Relaxed structures from a DFT study of an O vacancy near the interface of Al2O3 on 4H-SiC(0001)

They can include metastable forms and reference structures, such as a clean host or a free molecule. Learned potentials proposed many of the starting structures, and made any amorphous part.

A reaction's end (Al50C75H5O80Si75, charge +1), relaxed in r2SCAN:
285
Lattice="11.0974 0 0 -0.4268 11.0892 0 0.2194 0.2714 24.2736" pbc="T T T"
C 8.156 0.788 0.128
C 10.305 3.07 0.187
C 7.294 3.738 0.21
C 4.282 4.44 0.186
C 6.479 6.654 0.218
C 0.411 8.176 0.198
C 5.574 9.614 0.199
C 5.163 1.501 0.307
C 2.218 2.333 0.342
C 3.417 7.49 0.287
C 8.648 8.884 0.312
C 1.279 5.221 0.369
C 9.444 5.96 0.422
C 2.567 10.446 0.401
Si 0.446 1.795 0.747
Si 6.473 0.252 0.823
Si 8.589 2.515 0.785
Si 5.598 3.263 0.849
Si 4.739 6.179 0.78
Si 6.875 8.386 0.833
Si 0.792 9.874 0.845
Si 9.029 10.676 0.765
Si 7.716 5.439 0.904
Si 1.686 6.995 0.871
Si 3.929 9.166 0.915
Si 3.485 1.085 0.99
Si 2.628 4.049 0.995
Si 10.692 4.721 1.045
Si 9.893 7.671 1.01
C 6.456 0.289 2.727
C 0.481 1.775 2.689
C 8.588 2.514 2.712
C 5.592 3.259 2.748
C 4.727 6.218 2.711
C 6.886 8.425 2.733
C 0.878 9.921 2.736
C 9.029 10.662 2.695
C 3.464 1.052 2.824
C 2.608 4.016 2.836
C 7.719 5.461 2.787
C 1.736 6.956 2.77
C 3.872 9.197 2.778
C 10.705 4.725 2.871
C 9.871 7.686 2.853
Si 1.735 0.551 3.391
Si 9.866 1.291 3.359
Si 6.884 2.021 3.366
Si 3.903 2.785 3.436
Si 0.897 3.486 3.426
Si 8.985 4.224 3.429
Si 6.008 4.987 3.393
Si 3.035 5.75 3.416
Si 8.147 7.19 3.418
Si 5.172 7.936 3.376
Si 2.162 8.684 3.396
Si 10.277 9.431 3.408
Si 7.316 10.157 3.359
Si 4.334 10.903 3.417
Si 0.05 6.46 3.465
C 1.748 0.548 5.283
C 9.866 1.294 5.268
C 6.875 2.024 5.271
C 3.895 2.771 5.313
C 0.903 3.493 5.309
C 8.998 4.237 5.312
C 6.011 4.99 5.288
C 3.035 5.735 5.305
C 0.05 6.46 5.335
C 8.148 7.201 5.303
C 5.164 7.943 5.276
C 2.173 8.684 5.29
C 10.288 9.432 5.294
C 7.309 10.158 5.264
C 4.319 10.9 5.297
Si 6.456 0.298 5.91
Si 3.459 1.042 5.921
Si 0.471 1.774 5.925
Si 8.576 2.513 5.92
Si 5.606 3.263 5.922
Si 2.609 4.003 5.932
Si 10.713 4.729 5.939
Si 7.721 5.477 5.929
Si 4.742 6.222 5.93
Si 1.755 6.959 5.944
Si 9.859 7.702 5.929
Si 6.872 8.438 5.918
Si 3.886 9.174 5.923
Si 0.898 9.914 5.924
Si 9.007 10.661 5.911
C 6.444 0.294 7.796
C 3.46 1.043 7.804
C 0.478 1.774 7.81
C 8.571 2.515 7.81
C 5.609 3.267 7.808
C 2.612 4.001 7.817
C 10.717 4.732 7.821
C 7.733 5.485 7.808
C 4.745 6.223 7.817
C 1.758 6.952 7.826
C 9.862 7.707 7.804
C 6.867 8.438 7.807
C 3.884 9.175 7.817
C 0.906 9.906 7.809
C 9.004 10.66 7.797
Si 8.138 0.788 8.439
Si 5.174 1.538 8.426
Si 2.188 2.275 8.445
Si 10.282 2.999 8.435
Si 4.324 4.495 8.442
Si 9.438 5.985 8.445
Si 8.575 8.933 8.439
Si 10.72 11.133 8.431
Si 7.312 3.775 8.457
Si 1.328 5.224 8.458
Si 6.457 6.709 8.459
Si 3.463 7.451 8.46
Si 0.472 8.179 8.451
Si 5.592 9.663 8.462
Si 2.607 10.414 8.452
C 8.116 0.782 10.337
C 5.174 1.552 10.3
C 10.27 2.988 10.317
C 4.326 4.489 10.338
C 9.456 6.002 10.318
C 6.464 6.704 10.346
C 0.482 8.167 10.348
C 8.57 8.94 10.319
C 10.724 11.12 10.315
C 2.195 2.282 10.358
C 7.322 3.796 10.376
C 1.328 5.208 10.365
C 3.454 7.446 10.36
C 5.58 9.658 10.373
C 2.608 10.427 10.358
Si 0.472 1.764 10.905
Si 8.555 2.502 10.901
Si 5.62 3.268 10.925
Si 10.69 4.728 10.944
Si 8.996 10.658 10.909
Si 6.402 0.297 10.987
Si 3.485 1.069 10.962
Si 2.622 4.005 10.951
Si 7.786 5.542 11.038
Si 4.762 6.22 10.953
Si 1.75 6.922 10.971
Si 9.857 7.725 10.961
Si 6.87 8.425 11.001
Si 3.872 9.168 10.966
Si 0.904 9.889 10.95
H 0.497 1.717 12.382
H 4.729 6.19 12.445
O 10.589 4.665 12.53
O 9.081 10.743 12.547
O 6.179 0.356 12.625
O 3.628 1.161 12.644
O 8.441 2.435 12.567
O 5.609 3.197 12.599
O 2.773 4.023 12.635
O 1.838 6.878 12.64
O 9.748 7.904 12.617
O 6.905 8.292 12.601
O 3.739 9.266 12.627
O 0.889 9.702 12.598
O 8.007 5.706 12.673
Al 4.242 10.848 13.49
Al 4.017 2.918 13.563
Al 8.115 7.436 13.552
Al 6.902 2.356 13.748
Al 9.358 4.118 13.659
Al 2.03 8.505 13.663
Al 10.163 9.457 13.677
Al 9.563 1.062 13.756
Al 2.549 5.438 13.93
O 10.322 2.635 14.158
O 10.477 11.135 14.427
O 7.961 1.032 14.621
O 5.136 1.963 14.647
O 7.735 3.77 14.587
O 8.692 8.926 14.607
O 2.72 10.161 14.628
O 3.928 4.407 14.734
O 2.883 7.103 14.743
O 0.485 8.79 14.762
O 2.036 1.691 14.901
Al 1.091 11.068 14.88
O 1.264 4.563 14.971
O 9.755 5.257 15.044
Al 0.708 2.814 15.067
O 7.61 6.838 15.244
O 5.136 10.504 15.183
Al 7.934 5.145 15.702
Al 6.694 11.195 15.807
Al 0.129 5.501 15.978
Al 3.806 9.639 16.098
Al 4.739 1.371 16.25
Al 8.137 8.396 16.2
Al 4.432 4.396 16.418
Al 2.837 7.165 16.5
O 0.964 6.903 16.622
Al 0.389 8.63 16.559
O 0.591 10.692 16.643
O 10.97 2.399 16.66
O 6.223 4.397 16.747
O 6.396 1.39 16.922
O 4.528 8.036 16.861
O 2.299 8.889 16.891
O 7.367 10.019 16.93
O 4.039 2.774 17.143
O 9.717 8.489 17.094
O 3.449 11.142 17.082
O 8.861 5.038 17.299
O 3.242 5.532 17.284
Al 0.214 0.944 17.582
Al 6.87 2.971 17.665
O 0.327 4.716 17.652
O 7.313 7.478 17.735
Al 10.031 3.563 17.764
Al 1.893 10.446 17.91
O 8.53 2.616 18.113
Al 5.643 7.804 18.219
Al 8.619 6.434 18.343
Al 1.871 5.14 18.428
O 1.804 1.097 18.474
O 9.609 11.239 18.531
Al 3.268 2.097 18.572
O 0.559 9.078 18.658
Al 7.174 10.334 18.723
Al 9.878 9.022 18.849
O 5.591 9.497 18.967
O 2.365 3.525 19.244
O 10.613 2.618 19.276
O 6.165 3.454 19.326
O 9.804 7.23 19.373
O 2.67 10.006 19.41
O 4.578 1.171 19.54
Al 9.175 1.47 19.455
O 5.39 6.445 19.489
O 7.39 0.827 19.622
O 1.685 6.428 19.683
O 8.3 9.369 19.671
Al 4.298 10.447 19.719
O 8.137 5.471 19.751
Al 1.782 8.364 19.802
Al 6.476 5.095 19.928
Al 0.988 2.793 20.159
Al 5.965 2.05 20.415
O 3.46 8.111 20.505
Al 9.402 6.28 20.892
Al 4.47 6.86 21.019
O 0.662 4.18 21.189
O 1.437 1.39 21.27
O 10.285 9.832 21.306
O 9.634 1.22 21.371
Al 1.489 5.809 21.427
O 1.403 8.868 21.526
Al 8.553 9.223 21.47
O 4.431 10.341 21.533
O 4.483 2.641 21.564
O 3.425 5.494 21.592
O 8.254 7.411 21.639
O 10.962 6.795 21.723
O 7.177 2.363 21.797
O 6.414 5.162 21.772
O 5.719 7.892 21.848
Al 11.087 0.367 21.991
Al 3.085 1.578 22.016
O 9.206 4.704 22.006
Al 3.048 9.185 21.953
O 7.246 10.372 21.982
Al 8.185 0.97 22.411
Al 7.633 3.974 22.525
Al -0.045 8.469 22.523
Al 5.743 9.589 22.519
Al 3.999 4.134 22.622
Al 6.892 6.809 22.559
Al 10.804 4.253 22.719
O 2.504 11.027 23.002
O 3.542 8.033 23.136
O 2.699 2.856 23.163
O 1.222 5.27 23.212
O 9.271 8.998 23.195
H 1.508 11.098 23.188
H 5.369 1.773 23.485
H 9.706 6.298 23.608
C 0.294 0.341 24.228

A reaction's end (Al50C75H5O80Si75, charge +1), relaxed in r2SCAN:
285
Lattice="11.0974 0 0 -0.4268 11.0892 0 0.2194 0.2714 24.2736" pbc="T T T"
C 8.167 0.793 0.125
C 10.314 3.083 0.236
C 7.298 3.739 0.218
C 4.266 4.432 0.171
C 6.479 6.654 0.219
C 0.426 8.201 0.191
C 5.58 9.627 0.175
C 0.043 0.106 0.286
C 5.161 1.512 0.303
C 3.424 7.505 0.262
C 8.677 8.918 0.251
C 2.561 10.473 0.266
C 2.194 2.336 0.37
C 1.282 5.244 0.4
C 9.449 5.974 0.424
Si 6.472 0.264 0.807
Si 8.593 2.521 0.8
Si 5.591 3.265 0.845
Si 4.731 6.184 0.763
Si 6.887 8.4 0.79
Si 0.445 1.839 0.877
Si 7.72 5.445 0.905
Si 1.696 7.019 0.873
Si 3.912 9.203 0.883
Si 0.846 9.901 0.858
Si 9 10.688 0.851
Si 3.476 1.071 0.966
Si 2.625 4.054 1.006
Si 9.906 7.696 0.984
Si 10.695 4.744 1.071
C 6.458 0.297 2.721
C 8.589 2.522 2.727
C 5.591 3.268 2.747
C 4.726 6.224 2.7
C 6.899 8.438 2.707
C 9.011 10.668 2.747
C 3.461 1.057 2.812
C 0.481 1.805 2.77
C 2.608 4.024 2.847
C 7.723 5.47 2.788
C 1.743 6.973 2.774
C 9.872 7.706 2.836
C 3.877 9.207 2.758
C 0.897 9.927 2.755
C 10.707 4.743 2.893
Si 1.744 0.558 3.41
Si 9.86 1.303 3.394
Si 6.882 2.029 3.367
Si 3.903 2.788 3.433
Si 8.985 4.235 3.439
Si 6.009 4.996 3.388
Si 3.038 5.761 3.415
Si 8.152 7.204 3.407
Si 5.176 7.949 3.351
Si 2.174 8.698 3.404
Si 10.288 9.442 3.414
Si 7.307 10.163 3.374
Si 4.333 10.911 3.405
Si 0.901 3.51 3.463
Si 0.052 6.482 3.464
C 1.754 0.558 5.299
C 9.865 1.304 5.293
C 6.877 2.033 5.274
C 3.897 2.779 5.315
C 0.906 3.512 5.336
C 9 4.248 5.322
C 6.015 5 5.286
C 3.039 5.746 5.307
C 0.053 6.477 5.338
C 8.153 7.213 5.299
C 5.171 7.953 5.264
C 2.183 8.694 5.298
C 10.294 9.441 5.302
C 7.305 10.165 5.275
C 4.321 10.909 5.293
Si 6.455 0.307 5.912
Si 3.465 1.05 5.923
Si 0.476 1.785 5.936
Si 8.576 2.525 5.929
Si 5.609 3.273 5.92
Si 2.617 4.015 5.939
Si 10.715 4.746 5.948
Si 7.723 5.49 5.928
Si 4.747 6.235 5.924
Si 1.761 6.971 5.946
Si 9.862 7.714 5.932
Si 6.873 8.445 5.919
Si 3.895 9.183 5.92
Si 0.905 9.922 5.93
Si 9.008 10.667 5.919
C 6.448 0.305 7.799
C 3.466 1.053 7.807
C 0.483 1.784 7.819
C 8.575 2.526 7.818
C 5.614 3.279 7.808
C 2.619 4.012 7.824
C 10.72 4.745 7.83
C 7.737 5.497 7.812
C 4.751 6.235 7.816
C 1.762 6.961 7.832
C 9.866 7.716 7.811
C 6.872 8.446 7.81
C 3.892 9.185 7.817
C 0.911 9.914 7.816
C 9.009 10.667 7.805
Si 8.144 0.797 8.439
Si 5.179 1.549 8.424
Si 2.194 2.285 8.446
Si 10.288 3.011 8.439
Si 4.331 4.507 8.442
Si 8.579 8.941 8.444
Si 10.725 11.142 8.437
Si 7.317 3.786 8.459
Si 1.332 5.234 8.462
Si 9.442 5.996 8.452
Si 6.461 6.719 8.462
Si 3.468 7.461 8.458
Si 0.476 8.189 8.457
Si 5.599 9.674 8.463
Si 2.613 10.422 8.451
C 8.126 0.791 10.338
C 5.18 1.562 10.298
C 10.278 2.997 10.32
C 4.333 4.499 10.339
C 9.461 6.011 10.328
C 8.576 8.946 10.325
C 10.731 11.128 10.323
C 2.201 2.29 10.359
C 7.33 3.805 10.379
C 1.332 5.217 10.371
C 6.469 6.714 10.352
C 3.46 7.456 10.359
C 0.487 8.178 10.357
C 5.59 9.67 10.377
C 2.614 10.435 10.358
Si 0.479 1.773 10.908
Si 8.566 2.51 10.897
Si 5.628 3.277 10.921
Si 2.629 4.013 10.946
Si 9.003 10.663 10.912
Si 6.413 0.313 10.98
Si 3.491 1.076 10.957
Si 10.695 4.735 10.952
Si 7.79 5.551 11.044
Si 4.766 6.23 10.954
Si 1.756 6.932 10.97
Si 9.862 7.733 10.97
Si 6.877 8.434 11.008
Si 3.881 9.179 10.96
Si 0.913 9.9 10.958
H 0.502 1.726 12.386
H 4.726 6.199 12.447
O 10.587 4.661 12.538
O 6.203 0.4 12.622
O 3.631 1.169 12.638
O 8.461 2.435 12.566
O 5.622 3.199 12.598
O 2.785 4.023 12.631
O 1.841 6.886 12.639
O 9.755 7.908 12.629
O 6.915 8.3 12.609
O 3.758 9.275 12.619
O 0.904 9.721 12.611
O 9.085 10.737 12.551
O 8.005 5.712 12.68
Al 4.037 2.916 13.541
Al 4.268 10.86 13.49
Al 8.112 7.429 13.563
Al 6.91 2.321 13.722
Al 9.357 4.101 13.662
Al 2.058 8.511 13.655
Al 10.149 9.45 13.691
Al 9.567 1.056 13.757
Al 2.565 5.433 13.916
O 10.325 2.626 14.177
O 10.451 11.121 14.453
O 7.969 1.023 14.615
O 5.114 1.911 14.626
O 7.726 3.751 14.577
O 8.701 8.9 14.635
O 2.749 10.146 14.616
O 3.941 4.393 14.729
O 2.907 7.099 14.725
O 0.51 8.835 14.785
O 2.003 1.628 14.945
Al 1.078 10.992 14.852
O 1.278 4.549 14.955
Al 0.717 2.798 15.07
O 9.753 5.236 15.059
O 5.203 10.418 15.122
O 7.607 6.82 15.255
Al 7.914 5.121 15.696
Al 6.698 11.175 15.789
Al 0.147 5.504 15.948
Al 3.869 9.596 16.044
Al 8.15 8.366 16.23
Al 4.728 1.394 16.251
Al 4.433 4.41 16.414
Al 2.854 7.165 16.48
O 0.99 6.903 16.594
Al 0.399 8.626 16.605
O 10.967 2.407 16.691
O 0.589 10.653 16.66
O 6.218 4.392 16.751
O 4.55 7.993 16.834
O 6.388 1.381 16.887
O 2.339 8.887 16.875
O 7.41 10.035 16.934
O 3.529 11.097 17.021
O 9.721 8.444 17.139
O 4.057 2.793 17.153
O 8.818 4.996 17.303
O 3.246 5.541 17.273
Al 0.348 0.973 17.539
O 0.326 4.741 17.616
Al 6.836 2.947 17.666
Al 10.016 3.603 17.752
O 7.283 7.434 17.752
Al 2.002 10.472 17.817
O 8.52 2.585 18.034
Al 5.609 7.755 18.235
O 1.921 1.132 18.352
Al 1.857 5.197 18.408
Al 8.525 6.333 18.376
Al 3.312 2.17 18.622
O 0.564 8.965 18.641
Al 7.117 10.292 18.708
O 10.415 0.373 18.893
Al 9.919 8.754 18.95
O 5.551 9.463 18.931
O 2.343 3.581 19.224
O 6.124 3.421 19.348
O 10.499 2.866 19.369
O 9.796 7.031 19.374
O 2.63 10.051 19.383
O 4.601 1.158 19.492
Al 9.087 1.622 19.461
O 5.331 6.436 19.535
O 7.409 0.802 19.55
O 8.289 9.317 19.567
O 1.708 6.451 19.698
Al 4.279 10.424 19.71
O 8.057 5.412 19.798
Al 1.817 8.391 19.818
Al 6.391 5.066 19.981
Al 0.954 2.924 20.149
Al 5.893 2.027 20.469
O 3.463 8.195 20.533
Al 10.614 11.295 20.627
Al 9.399 6.197 20.939
O 10.251 9.594 20.943
O 1.391 1.343 21.025
Al 4.417 6.917 21.091
O 9.623 1.129 21.229
O 0.699 4.22 21.253
Al 8.53 9.171 21.411
Al 1.499 5.844 21.458
O 1.395 8.958 21.517
O 4.502 10.357 21.48
O 4.378 2.564 21.58
O 3.408 5.497 21.614
O 10.973 6.811 21.726
O 8.282 7.38 21.68
O 7.203 2.318 21.778
O 6.407 5.125 21.812
O 5.749 7.889 21.847
O 7.272 10.343 21.937
O 9.23 4.658 22.028
Al 3.016 9.34 22.046
Al 2.932 1.451 22.089
Al 8.268 0.917 22.397
Al 7.633 3.936 22.538
Al -0.016 8.486 22.511
Al 5.758 9.597 22.495
Al 3.912 4.077 22.623
Al 6.884 6.78 22.571
Al 10.837 4.241 22.776
O 2.615 10.967 22.995
O 3.538 8.031 23.094
O 9.376 9.178 23.105
O 2.561 2.819 23.155
O 1.224 5.301 23.247
H 0.243 0.398 23.461
H 5.359 1.773 23.483
H 9.72 6.293 23.61

A reaction's end (Al50C75H5O80Si75, charge +1), relaxed in r2SCAN:
285
Lattice="11.0974 0 0 -0.4268 11.0892 0 0.2194 0.2714 24.2736" pbc="T T T"
C 0.035 0.118 0.024
C 8.147 0.802 0.144
C 10.312 3.084 0.207
C 7.301 3.75 0.224
C 4.285 4.446 0.187
C 6.495 6.662 0.221
C 0.441 8.185 0.235
C 5.588 9.633 0.177
C 5.164 1.517 0.315
C 3.439 7.504 0.275
C 8.688 8.903 0.272
C 2.575 10.473 0.263
C 2.215 2.343 0.377
C 1.288 5.238 0.376
C 9.455 5.976 0.426
Si 6.47 0.267 0.825
Si 0.446 1.814 0.796
Si 8.591 2.526 0.798
Si 4.749 6.191 0.775
Si 6.891 8.403 0.802
Si 0.83 9.933 0.784
Si 9.027 10.703 0.784
Si 5.599 3.271 0.856
Si 7.726 5.45 0.912
Si 1.717 7.007 0.884
Si 3.92 9.205 0.89
Si 3.483 1.071 0.982
Si 2.635 4.058 1.003
Si 9.911 7.687 1.015
Si 10.702 4.737 1.053
C 6.46 0.298 2.729
C 0.484 1.793 2.718
C 8.594 2.525 2.721
C 4.737 6.228 2.707
C 6.902 8.44 2.713
C 0.892 9.94 2.708
C 9.027 10.671 2.704
C 3.468 1.057 2.819
C 5.597 3.269 2.753
C 2.615 4.029 2.843
C 7.729 5.473 2.791
C 1.751 6.967 2.776
C 3.884 9.208 2.761
C 10.713 4.739 2.877
C 9.879 7.701 2.852
Si 1.743 0.558 3.389
Si 9.869 1.301 3.368
Si 6.888 2.03 3.368
Si 3.907 2.789 3.433
Si 0.905 3.501 3.436
Si 8.992 4.235 3.433
Si 6.015 4.997 3.393
Si 3.047 5.761 3.419
Si 8.155 7.204 3.413
Si 5.18 7.951 3.358
Si 2.172 8.705 3.381
Si 10.295 9.449 3.395
Si 7.32 10.167 3.359
Si 4.337 10.91 3.412
Si 0.061 6.475 3.463
C 1.756 0.557 5.283
C 9.87 1.303 5.273
C 6.881 2.033 5.273
C 3.9 2.779 5.312
C 0.91 3.506 5.316
C 9.005 4.247 5.315
C 6.018 4.999 5.289
C 3.044 5.745 5.307
C 0.058 6.471 5.333
C 8.155 7.213 5.3
C 5.174 7.953 5.266
C 2.182 8.696 5.282
C 10.298 9.443 5.286
C 7.314 10.166 5.263
C 4.324 10.909 5.295
Si 6.46 0.306 5.907
Si 3.465 1.05 5.917
Si 0.479 1.783 5.923
Si 8.581 2.522 5.92
Si 5.611 3.272 5.92
Si 2.618 4.013 5.932
Si 10.721 4.74 5.939
Si 7.727 5.488 5.925
Si 4.75 6.234 5.926
Si 1.765 6.971 5.937
Si 9.867 7.714 5.921
Si 6.877 8.447 5.914
Si 3.894 9.183 5.915
Si 0.907 9.924 5.918
Si 9.014 10.668 5.906
C 6.448 0.302 7.796
C 3.466 1.052 7.802
C 0.485 1.783 7.807
C 8.577 2.523 7.809
C 5.614 3.276 7.808
C 2.619 4.01 7.818
C 10.724 4.74 7.82
C 7.738 5.493 7.806
C 4.752 6.233 7.815
C 1.766 6.96 7.822
C 9.869 7.714 7.798
C 6.872 8.446 7.804
C 3.892 9.182 7.813
C 0.913 9.914 7.804
C 9.01 10.667 7.792
Si 8.143 0.794 8.432
Si 5.179 1.546 8.423
Si 2.194 2.283 8.442
Si 10.289 3.007 8.43
Si 4.331 4.504 8.44
Si 9.445 5.992 8.438
Si 0.48 8.186 8.442
Si 8.58 8.94 8.43
Si 2.615 10.422 8.444
Si 10.725 11.141 8.423
Si 7.318 3.782 8.453
Si 1.335 5.233 8.455
Si 6.463 6.717 8.454
Si 3.47 7.46 8.456
Si 5.597 9.671 8.46
C 8.12 0.785 10.332
C 5.178 1.558 10.301
C 10.275 2.992 10.312
C 4.331 4.497 10.338
C 9.462 6.004 10.311
C 6.471 6.71 10.342
C 0.49 8.173 10.338
C 8.575 8.944 10.308
C 10.728 11.127 10.306
C 2.199 2.29 10.357
C 7.328 3.799 10.374
C 1.333 5.216 10.364
C 3.462 7.456 10.36
C 5.586 9.666 10.379
C 2.615 10.435 10.351
Si 0.476 1.769 10.901
Si 8.563 2.503 10.893
Si 5.625 3.275 10.92
Si 2.627 4.013 10.949
Si 10.694 4.73 10.939
Si 9.864 7.727 10.941
Si 0.91 9.898 10.932
Si 9.001 10.66 10.895
Si 6.407 0.307 10.987
Si 3.486 1.076 10.959
Si 7.791 5.545 11.028
Si 4.769 6.228 10.951
Si 1.757 6.929 10.966
Si 6.878 8.429 10.997
Si 3.877 9.18 10.966
H 0.496 1.717 12.379
H 4.74 6.199 12.444
O 10.587 4.651 12.524
O 9.083 10.732 12.536
O 6.187 0.385 12.633
O 3.622 1.169 12.645
O 8.45 2.417 12.561
O 5.613 3.196 12.596
O 2.778 4.03 12.634
O 1.854 6.888 12.638
O 9.756 7.897 12.594
O 6.917 8.293 12.598
O 3.737 9.286 12.633
O 0.899 9.722 12.575
O 8.008 5.701 12.665
Al 8.122 7.415 13.535
Al 4.239 10.879 13.507
Al 4.031 2.931 13.553
Al 9.354 4.091 13.643
Al 2.064 8.521 13.629
Al 10.154 9.452 13.631
Al 6.895 2.311 13.727
Al 9.554 1.047 13.755
Al 2.544 5.434 13.939
O 10.315 2.618 14.163
O 10.452 11.11 14.434
O 7.954 1.005 14.623
O 5.118 1.934 14.639
O 7.717 3.741 14.56
O 8.719 8.876 14.594
O 2.705 10.148 14.646
O 3.922 4.397 14.74
O 0.497 8.793 14.691
O 2.891 7.106 14.757
Al 1.059 11.042 14.899
O 1.996 1.651 14.952
O 1.253 4.538 14.975
O 9.738 5.248 15.019
Al 0.686 2.788 15.094
O 7.583 6.814 15.231
O 5.121 10.506 15.216
Al 7.912 5.113 15.66
Al 6.701 11.174 15.829
Al 0.106 5.475 15.969
Al 3.773 9.637 16.121
Al 8.138 8.348 16.177
Al 4.74 1.352 16.255
Al 4.404 4.375 16.43
Al 0.385 8.605 16.429
Al 2.82 7.153 16.519
O 0.941 6.89 16.582
O 10.911 2.367 16.676
O 0.498 10.628 16.69
O 6.19 4.381 16.763
O 6.401 1.38 16.938
O 4.484 8.066 16.932
O 2.218 8.876 16.92
O 7.426 9.976 16.897
O 9.764 8.396 17.031
O 4.013 2.748 17.139
O 3.392 11.147 17.07
O 8.828 4.963 17.245
O 3.217 5.517 17.286
Al 11.185 0.902 17.616
O 0.313 4.701 17.644
Al 6.814 2.972 17.718
O 7.322 7.431 17.749
Al 10.014 3.544 17.778
Al 1.853 10.45 17.921
O 8.468 2.713 18.236
Al 5.662 7.843 18.267
Al 1.859 5.113 18.438
Al 8.473 6.232 18.353
O 9.752 0.285 18.482
O 1.728 1.06 18.496
Al 3.239 2.05 18.569
Al 7.435 10.398 18.708
Al 9.894 8.587 18.773
O 0.458 9.103 18.932
O 5.746 9.534 18.955
O 2.349 3.496 19.236
O 10.613 2.628 19.304
O 9.809 6.912 19.287
O 6.055 3.433 19.363
O 2.722 9.964 19.35
O 4.571 1.145 19.497
O 5.357 6.475 19.542
Al 9.112 1.592 19.55
O 7.403 0.825 19.704
O 1.716 6.428 19.683
O 8.494 9.265 19.664
Al 4.373 10.422 19.671
O 8.024 5.372 19.799
Al 1.842 8.367 19.863
Al 6.35 5.063 19.99
Al 0.996 2.777 20.189
Al 5.905 2.011 20.456
H 10.867 10.019 20.499
O 3.476 8.161 20.576
Al 9.388 6.18 20.907
Al 4.453 6.905 21.116
O 0.663 4.185 21.197
O 1.436 1.411 21.331
O 10.369 10.044 21.343
Al 1.513 5.795 21.426
O 9.668 1.318 21.476
Al 8.601 9.193 21.476
O 4.543 10.346 21.458
O 4.446 2.574 21.602
O 3.427 5.479 21.607
O 8.296 7.382 21.639
O 1.412 8.896 21.569
O 10.964 6.814 21.686
O 7.157 2.362 21.818
O 6.383 5.153 21.825
O 5.772 7.904 21.863
O 9.212 4.677 22.019
Al 3.059 9.325 22.037
O 7.335 10.353 21.977
Al 11.145 0.567 22.242
Al 3.069 1.481 22.154
Al 8.188 0.981 22.433
Al 7.617 3.962 22.545
Al 5.794 9.609 22.492
Al 3.984 4.095 22.632
Al 6.913 6.8 22.571
Al 0.062 8.386 22.623
Al 10.821 4.239 22.739
O 2.701 10.961 23.003
O 3.557 8.022 23.11
O 9.391 9.038 23.141
O 2.664 2.857 23.19
O 1.207 5.304 23.216
H 5.378 1.781 23.495
H 9.708 6.301 23.611
